## intermetallic NiAg2Al3 (P-6m2, #187)
r2SCAN meta-GGA results
density of states within about 0.4 eV of the Fermi level: 0.296 states/eV per atom